| Crystal | Symmetry | Case | Functional | Remark | Shortest Ru-Ru distance (among the unstrained crystal's neighbours, at the highest stress) [Å] | Longest Ru-Ru distance (among the unstrained crystal's neighbours, at the highest stress) [Å] |
|---|---|---|---|---|---|---|
| Ru | Fm-3m | under a constant hydrostatic tension of 2 GPa, in tension along [111], other stresses relaxed, stress and strain counted from the hydrostatic state | DFT (r2SCAN) | past the first instability in r2SCAN | 2.62 | 2.98 |